- rhombohedral WLaN$_{3}$ (R3c): r2SCAN driving force (−ΔE) for reaction with solid copper 0.00 eV per Cu atom, first-step mass gain due to Cu uptake 0.0 %